First-principles data

gaseous ReO3Br⁻, doublet, anion of: bromotrioxorhenium
functional: ωB97X-D3(BJ)
shortest distance from the central rhenium atom to a ligand oxygen atom: 1.716 Å
longest Re(center)–O(ligand) distance: 1.760 Å
d(Re–Br): 2.485 Å
Br-Re-O bond angle (min.): 91 °
maximum Br–Re–O valence angle: 113 °
narrowest O–Re–O angle: 110 °

gaseous ReO2(OH)⁻, doublet, anion of: hydroxodioxorhenium
functional: ωB97X-D3(BJ)
shortest distance from the central rhenium atom to a ligand oxygen atom: 1.720 Å
longest Re(center)–O(ligand) distance: 1.945 Å
narrowest O–Re–O angle: 118 °
maximum O–Re–O valence angle: 125 °